Calculations on alpha-BeCl2 with HSE06@PBE yield a calculated bandgap energy of 7.9 eV.